With BLYP, we obtain for a thin film exposing the (001) face of ScNbGe (about 7 Å thick (on the ordered crystal's own axes), with La for the outermost Sc) a work function φ of 2.42 eV.
With DFT-HSE06, we obtain for the (100) surface of ScRuCoP2 (space group I-4m2) (7.6 Å film) a work function φ of 4.43 eV.
Calculations on a thin film exposing the (100) face of BaRuZnP (about 8 Å thick (on the ordered crystal's own axes), with Ni for the outermost Ru) with DFT-r2SCAN yield a work function φ of 2.38 eV.
Calculations on a (10-10)-oriented YbZnPb surface (space group P63mc, hexagonal) (16.3 Å film) with DFT-HSE06 yield a work function φ of 4.21 eV.